DFT results

[PBE0-D3(BJ)//ωB97X-D3(BJ)] gas-phase dissociation TeMeCl → TeCl + CH3 (remark: not checked against measurements): BDE at 0 K = 2.22 eV
[transition-state theory on rev-vdW-DF2//r²SCAN+rVV10] H-terminated Si0.5Ge0.5(100)-(2×1) surface with one H per dimer atom, etch step (*Si)GeF3 + HF(g) → *SiH + GeF4(g) (HF breaking the last Ge-Si back bond; once the site has reacted with 2 HF), at a site where one Ge atom starts bonded to F at 1.72, F at 1.74, F at 1.74, Si at 2.39 Å, 1.22 nm² cell (remark: r2SCAN+rVV10 missed its lab check on barriers; a lower path may exist; one random arrangement of the alloy): log10 of the rate per empty site in s⁻¹ for gas-phase reactant at 1 Torr crossing the barrier at 25 °C = -23.3, log10 of the rate per empty site in s⁻¹ for gas-phase reactant at 1 Torr crossing the barrier at 250 °C = -12.2, log10 of the rate per empty site in s⁻¹ for gas-phase reactant at 1 Torr crossing the barrier at 600 °C = -6.2, log10 of the rate coefficient in s⁻¹ for crossing the activation barrier from the adsorbed state, 25 °C = -19.1, log10 of the rate coefficient in s⁻¹ for crossing the activation barrier from the adsorbed state, 250 °C = -5.7, log10 of the rate coefficient in s⁻¹ for crossing the activation barrier from the adsorbed state, 600 °C = 1.4
[r2SCAN] low-density a-InGaZnO4 model with ρ = 4.75 g·cm⁻³, O atom (bonded to 1 In, 1 Ga and 1 Zn; 3.37 Å from the defect) at interstitial H (charge -1; as H on metal; nearest metals In at 1.8 Å, Ga at 2.7 Å, Zn at 2.8 Å, Ga at 3.1 Å and In at 3.3 Å) (remark: not checked against measurements; a learned potential made the glass; usually not the lowest form at this charge; without the cell's charged background, about 0.2 eV higher per unit of positive charge; with the core hole its sign may differ): initial-state O 1s core-level shift (CLS) from the mean O binding energy in the defect-free film = 0.06 eV, initial-state oxygen 1s core-electron binding energy minus that of the same atom without the defect = 0.15 eV
[LAK on r²SCAN geometries] amorphous In2O3, In atom (bonded to 6 O at 2.07 to 2.40 Å), defect-free, quenched sample 2 (remark: such values missed their lab check, which had only other elements; a learned potential made the glass; the sign means little, as η is near 1): quadrupole coupling constant C_Q of ¹¹⁵In = 159 MHz
[scalar-relativistic Hartree-Fock] tungsten–rhenium neutral-atom pair in isolation, lowest electronic state found, relative to the separate atoms (remark: not checked against measurements): interaction potential at an internuclear distance of 0.45 Å = 7335.1 eV, interaction potential at an internuclear distance of 0.5 Å = 5152.4 eV, interaction potential at an internuclear distance of 0.6 Å = 2600.0 eV, interaction potential at an internuclear distance of 0.7 Å = 1404.5 eV, interaction potential at an internuclear distance of 0.8 Å = 794.9 eV, interaction potential at an internuclear distance of 0.9 Å = 462.4 eV
[r²SCAN-D4//ωB97X-D3(BJ)] the gas-phase dissociative electron attachment e⁻ + acnac → CH3C(O)CHC(CH3)N⁻ + CH3, parent molecule: the neutral radical of the 4-methylamino-3-penten-2-onato ligand (remark: not checked against measurements): thermochemical onset at 0 K = 0.57 eV
[r²SCAN+rVV10] one Sb atom on a free-standing 1H-WS2 sheet with a WS3 vacancy complex cut from the top side, three S neighbours of the missing W being absent, at the transition state for passing through: energy penalty for distorting the sheet = 2.06 eV
[PBEsol] Ga-doped wurtzite Al0.67Sc0.33N with Ga on 8.33% of cation sites, (0001) film at +1% biaxial strain, one quasi-random Al28Sc16Ga4N48 cell (remark: not checked against measurements): open-circuit longitudinal sound velocity along the c axis = 8.04 km s⁻¹